DFT results

WZr₃Se₈ (Pmm2, No. 25); DFT (PBE); average DOS within approximately ±0.4 eV of the Fermi level: 0.458 states/eV per atom
Ga₂Al₃P₅ (Cm, No. 8), Sn at the Ga position, 1 in every 6 substituted; DFT (PBEsol); cell length a: 6.749 Å; lattice parameter b: 19.32 Å; c lattice constant: 3.884 Å; mean dopant–neighbour distance over the 4 closest atoms: 2.520 Å; volumetric strain based on volume per atom: 1.235 %
GaInN₂ (P3m1, No. 156), neutral N self-interstitial, relative to the pure elements, supercell of 36 atoms; DFT (PBEsol); formation energy: 3.1 eV
LiGe2N3 (Cmc21), (110) surface, 14.3 Å film; DFT (LDA) (remark: doubtful: it includes the strain energy of another functional's geometry); surface energy γ: 1.7 J m-2
VSnS₄ (C2/m, No. 12), 2D sheet, 1L; r2SCAN+D3(BJ); average DOS within approximately ±0.2 eV of the Fermi level: 0.201 states/eV per atom; near-E_F spin polarization: 93.38 %; largest local magnetic moment (spin contribution): 1.062 μB
GaAlAs₂ (Cm, No. 8), neutral Ga vacancy (site 2 of 3), 36-site supercell; DFT (PBEsol) (remark: doubtful); net μ_spin per cell: 0.250 μB; largest local magnetic moment (spin contribution): 0.035 μB
Ni₂Cu₅ (R3̄m, No. 166); EAM (force field); G_VRH: 58.50 GPa; aggregate Young's modulus Y (VRH): 155.1 GPa; elastic stiffness coefficient c11: 247.4 GPa; elastic stiffness coefficient c12: 106.8 GPa; elastic stiffness coefficient c13: 85.82 GPa; elastic stiffness coefficient c33: 281.0 GPa
(100)-oriented WMoN₂ surface (Imm2, No. 44), 7.1 Å thick film; DFT (PBEsol); surface energy γ: 2.2 J m-2
MgGe₃O₄, 2D sheet; DFT (PBEsol) (remark: doubtful); electron affinity (EA): 3.3 eV
Se (P3₁21, No. 152); HSE06@PBE; computed largest energy gap near the Fermi level: 1.020 eV; computed energy gap between occupied and unoccupied states: 1.020 eV [observed: band gap 1.8 eV (298 K)]
CuRh2N2Cl2 (R3m), neutral Rh-on-Cu antisite (3-fold site), 28-atom cell, from the pure elements; DFT (PBEsol); formation energy: 0.3 eV
Hf₃ZrC₂N₂ (Pm, No. 6), neutral N vacancy (next to 4 Hf and 2 Zr), relative to the pure elements, supercell of 32 atoms; PET-OMat-S (machine-learned potential); formation energy: 3.4 eV
rhombohedral Bi₂Se₃ (R3̄m, No. 166), 2D sheet, 2 monolayers; PBE+D3(BJ); mean distance to the closest neighbouring atom: 2.903 Å; thickness between the outermost atoms: 16.52 Å; mean interlayer distance: 9.504 Å
SnSi₂O₆ (C2, No. 5), Ga at the Sn position, 1 in every 4 substituted; PBE+D3(BJ); net μ_spin per cell: 1 μB; largest local magnetic moment (spin contribution): 0.095 μB
YSc₂AlN₄ (C2/m, No. 12), Zr at the Sc position, +1% biaxial strain in the (100) plane ({0001} of the parent hexagonal lattice), 12.5% Zr doping; DFT (PBE); cell length a: 10.59 Å; lattice parameter b: 3.231 Å; c lattice constant: 5.647 Å; mean dopant–neighbour distance over the 6 closest atoms: 2.259 Å; volumetric strain based on volume per atom: 0.117 %
SnGeSi (P3m1); PET-OMAD-S (machine-learned potential); average volume per atom: 26 Å³/atom
K₈LiAlP₄ (C2/m, No. 12); DFT (PBE); G_VRH: 6.94 GPa; aggregate Young's modulus Y (VRH): 17.92 GPa
cubic SrTiO₃, N at the O position, 1 in every 24 substituted; DFT (PBE) (remark: doubtful: it includes the strain energy of another functional's geometry); energy of substitution: 5.1 eV
Rb2Pd3Se4 (Fddd), (010) surface, 8.5 Å film; revPBE; electron work function: 4.1 eV
(101̄0)-oriented MgCd₂Se₃ surface (P6₃mc, No. 186), 11.3 Å thick film; revPBE; electron affinity (EA): 4.2 eV
Zr₂O₂TeS (P2₁, No. 4); DFT (r2SCAN); hole conductivity effective mass (directional harmonic mean): 0.661 m₀; G_VRH: 46.05 GPa; aggregate Young's modulus Y (VRH): 122.8 GPa; highest Γ-point phonon frequency of the simulation cell: 506.4 1/cm; ZrOS–ZrOTe mixing energy (P213 endmembers as reference): 33.97 meV atom⁻¹; VRH Poisson's ratio: 0.333
YAl₃N₄ (Cmmm, No. 65); PET-OMat-S (machine-learned potential); ΔE_f: -1.2 eV/atom
Al₂InGaN₂As₂ (Cmm2, No. 35); PBE+D3(BJ) (remark: doubtful: it includes the strain energy of another functional's geometry); In₃GaN₂As₂–Al₃GaN₂As₂ mixing energy (Cmm2 endmembers as reference): 2.877 meV atom⁻¹
Pb₂CGe (R3m, No. 160); DFT (PBE); average DOS within approximately ±0.2 eV of the Fermi level: 0.269 states/eV per atom; mean magnitude of the group velocity on the Fermi surface: 5.508 10⁵ m/s
GeSi₂N₄ (P2₁/m, No. 11); DFT (PBEsol); average volume per atom: 11 Å³/atom
lautite (CuAsS); rSCAN; average DOS within approximately ±0.4 eV of the Fermi level: 0.077 states/eV per atom
(010)-oriented GaAl₅P₂As₄ surface (Cm, No. 8), 18.0 Å thick film; HSE06@PBE; IP: 5.7 eV
(112̄0)-oriented Pb₃C₂Ge surface (P3m1, No. 156), 3.9 Å thick film; DFT (PBEsol) (remark: doubtful); electron work function: 4.0 eV
TiPO₄ (Cmcm, No. 63), Ge at the P position, 25% Ge substitution; DFT (PBE); average DOS within approximately ±0.4 eV of the Fermi level: 0.200 states/eV per atom
AlSb (F4̄3m, No. 216), neutral Al antisite on the Sb site, 32-site supercell; r2SCAN+D4 (remark: doubtful); net μ_spin per cell: 0.249 μB; largest local magnetic moment (spin contribution): 0.015 μB
In5NP2As2 (Cm), neutral In-on-As antisite (site 2 of 2), 30-atom cell, from the pure elements; DFT (PBEsol); formation energy: 1.8 eV
CdMgZn₂Se₄ (P4̄2m, No. 111); r2SCAN+D3(BJ); hole conductivity effective mass (directional harmonic mean): 0.340 m₀